1. amorphous indium gallium zinc oxide with an atomic ratio of In:Ga:Zn = 1:2:1, In atom (bonded to 6 O; 2.70 Å from the defect) at interstitial H (charge +1; as a hydroxyl; nearest metals Ga at 2.3 Å, Ga at 2.6 Å, In at 2.7 Å, Ga at 2.8 Å and In at 3.0 Å): r2SCAN meta-GGA (remark: not checked against measurements; a learned potential made the glass; without the cell's charged background, about 0.2 eV higher per unit of positive charge; with the core hole its sign may differ) initial-state In 1s core-level shift (CLS) from the mean In binding energy in the defect-free film 0.01 eV, initial-state chemical shift of the In 1s XPS binding energy from the same atom's defect-free value 0.32 eV
2. a-InGaO (In:Ga = 2:1), In atom (neighbours O at 2.06, 2.17, 2.18, 2.23, 2.25 and 2.30 Å; nearest metal In at 3.26 Å), quenched sample no. 3, free of defects: r2SCAN meta-GGA (remark: not checked against measurements; a learned potential made the glass) initial-state In 1s core-level shift (CLS) from the mean In binding energy in the defect-free film -0.20 eV
3. amorphous In-Ga-Zn oxide (In:Ga:Zn = 2:3:1), In atom (bonded to 4 O and 1 H; to 6 O without the defect; 1.99 Å from the defect) at an O vacancy holding two H (charge 0; as two H on metals; the missing O was bonded to 2 In and 1 Ga; nearest metals Ga at 1.8 Å, In at 2.1 Å, In at 2.5 Å, Ga at 3.0 Å and Zn at 3.0 Å): r2SCAN meta-GGA (remark: not checked against measurements; a learned potential made the glass; with the core hole its sign may differ) initial-state In 1s core-level shift (CLS) from the mean In binding energy in the defect-free film 0.14 eV, initial-state chemical shift of the In 1s XPS binding energy from the same atom's defect-free value 0.32 eV
4. amorphous In-Zn oxide (In:Zn = 2:1), In atom (neighbours O at 2.14, 2.14, 2.15, 2.20, 2.29 and 2.31 Å; nearest metal Zn at 2.98 Å; 2.65 Å from the defect) at interstitial H (charge +1; as a hydroxyl; nearest metals Zn at 2.4 Å, In at 2.5 Å, In at 2.6 Å, In at 2.7 Å and Zn at 2.8 Å): r2SCAN meta-GGA (remark: not checked against measurements; a learned potential made the glass; without the cell's charged background, about 0.2 eV higher per unit of positive charge; with the core hole its sign may differ) initial-state In 1s core-level shift (CLS) from the mean In binding energy in the defect-free film 0.10 eV, initial-state chemical shift of the In 1s XPS binding energy from the same atom's defect-free value 0.37 eV
5. amorphous In-Zn oxide (In:Zn = 5:1), In atom (bonded to 5 O; to 4 O without the defect; 2.94 Å from the defect) at interstitial H (charge -1; as a hydroxyl; nearest metals In at 2.7 Å, In at 2.7 Å, In at 2.9 Å, In at 3.3 Å and In at 3.3 Å): r2SCAN meta-GGA (remark: not checked against measurements; a learned potential made the glass; metals trap two of the electrons, and in HSE06 such forms are almost never as stable as charge +1; includes a lasting rearrangement of the glass; without the cell's charged background, about 0.2 eV higher per unit of positive charge; with the core hole its sign may differ) initial-state In 1s core-level shift (CLS) from the mean In binding energy in the defect-free film -0.26 eV, initial-state chemical shift of the In 1s XPS binding energy from the same atom's defect-free value -0.59 eV
6. amorphous indium gallium zinc oxide with an atomic ratio of In:Ga:Zn = 3:1:1, In atom (with a share of the trapped electrons; neighbours O at 2.14, 2.15, 2.18 and 2.32 Å; nearest metal Ga at 2.59 Å; 2.27 Å from the defect) at an O vacancy holding one H (charge -1; as H on metal; the missing O was bonded to 2 In, 1 Ga and 1 Zn; nearest metals Zn at 2.0 Å, Ga at 2.1 Å, In at 2.3 Å, In at 2.5 Å and In at 3.2 Å): r2SCAN meta-GGA (remark: not checked against measurements; a learned potential made the glass; it may ionize in a larger cell; metals trap two of the electrons, and in HSE06 such forms are almost never as stable as charge +1; without the cell's charged background, about 0.2 eV higher per unit of positive charge; with the core hole its sign may differ) initial-state In 1s core-level shift (CLS) from the mean In binding energy in the defect-free film -0.07 eV, initial-state chemical shift of the In 1s XPS binding energy from the same atom's defect-free value 0.23 eV
7. a-InGaO (In:Ga = 3:1), In atom (bonded to 6 O; to 5 O without the defect; 2.88 Å from the defect) at interstitial H (charge +1; as a hydroxyl; nearest metals In at 2.5 Å, In at 2.7 Å, In at 2.9 Å, In at 3.2 Å and In at 3.3 Å): r2SCAN meta-GGA (remark: not checked against measurements; a learned potential made the glass; without the cell's charged background, about 0.2 eV higher per unit of positive charge; with the core hole its sign may differ) initial-state In 1s core-level shift (CLS) from the mean In binding energy in the defect-free film -0.13 eV, initial-state chemical shift of the In 1s XPS binding energy from the same atom's defect-free value -0.06 eV
8. amorphous In-Ga oxide (In:Ga = 1:1), In atom (bonded to 5 O; to 6 O without the defect; 3.82 Å from the defect) at an O vacancy holding one H (charge +1; as H on metal; the missing O was bonded to 3 In and 1 Ga; nearest metals In at 2.0 Å, In at 2.1 Å, Ga at 2.4 Å, In at 2.6 Å and In at 3.8 Å): r2SCAN meta-GGA (remark: not checked against measurements; a learned potential made the glass; without the cell's charged background, about 0.2 eV higher per unit of positive charge; with the core hole its sign may differ) initial-state In 1s core-level shift (CLS) from the mean In binding energy in the defect-free film 0.31 eV, initial-state chemical shift of the In 1s XPS binding energy from the same atom's defect-free value 0.10 eV
9. a-InGaO (In:Ga = 1:2), In atom (bonded to 6 O; 3.77 Å from the defect) at an O vacancy holding one H (charge +1; as H on metal; the missing O was bonded to 1 In and 3 Ga; nearest metals Ga at 1.9 Å, Ga at 1.9 Å, Ga at 2.4 Å, In at 2.7 Å and Ga at 3.2 Å): r2SCAN meta-GGA (remark: not checked against measurements; a learned potential made the glass; without the cell's charged background, about 0.2 eV higher per unit of positive charge; with the core hole its sign may differ) initial-state In 1s core-level shift (CLS) from the mean In binding energy in the defect-free film -0.26 eV, initial-state chemical shift of the In 1s XPS binding energy from the same atom's defect-free value 0.13 eV
10. amorphous indium gallium zinc oxide with an atomic ratio of In:Ga:Zn = 3:1:2, In atom (with a share of the trapped electrons; neighbours O at 2.23, 2.25, 2.28 and 2.30 Å; nearest metal Zn at 3.10 Å; 1.66 Å from the defect) at an O vacancy with one H 3.3 Å away (charge -1; as H on metal; the missing O was bonded to 3 In and 1 Zn; the metals nearest to the vacant site are In at 1.7 Å, In at 2.1 Å, In at 2.5 Å, In at 2.7 Å and Zn at 3.7 Å): r2SCAN meta-GGA (remark: not checked against measurements; a learned potential made the glass; it may ionize in a larger cell; metals trap two of the electrons, and in HSE06 such forms are almost never as stable as charge +1; without the cell's charged background, about 0.2 eV higher per unit of positive charge; with the core hole its sign may differ) initial-state In 1s core-level shift (CLS) from the mean In binding energy in the defect-free film 0.28 eV, initial-state chemical shift of the In 1s XPS binding energy from the same atom's defect-free value 0.38 eV
11. amorphous indium gallium zinc oxide with an atomic ratio of In:Ga:Zn = 3:2:1, In atom (bonded to 5 O; 3.63 Å from the defect) at interstitial H (charge +1; as a hydroxyl; nearest metals Ga at 2.5 Å, In at 2.6 Å, Ga at 2.6 Å, In at 2.7 Å and In at 2.8 Å): r2SCAN meta-GGA (remark: not checked against measurements; a learned potential made the glass; without the cell's charged background, about 0.2 eV higher per unit of positive charge; with the core hole its sign may differ) initial-state In 1s core-level shift (CLS) from the mean In binding energy in the defect-free film 0.36 eV, initial-state chemical shift of the In 1s XPS binding energy from the same atom's defect-free value 0.10 eV
12. amorphous In-Zn oxide (In:Zn = 1:5), In atom (bonded to 5 O and 1 H; to 6 O without the defect; 2.08 Å from the defect) at an O vacancy holding one H (charge -1; as H on metal; the missing O was bonded to 2 In and 2 Zn; nearest metals Zn at 1.8 Å, In at 2.3 Å, In at 2.4 Å, Zn at 2.7 Å and Zn at 3.6 Å): r2SCAN meta-GGA (remark: not checked against measurements; a learned potential made the glass; it may ionize in a larger cell; metals trap two of the electrons, and in HSE06 such forms are almost never as stable as charge +1; without the cell's charged background, about 0.2 eV higher per unit of positive charge; with the core hole its sign may differ) initial-state In 1s core-level shift (CLS) from the mean In binding energy in the defect-free film 0.19 eV, initial-state chemical shift of the In 1s XPS binding energy from the same atom's defect-free value -0.04 eV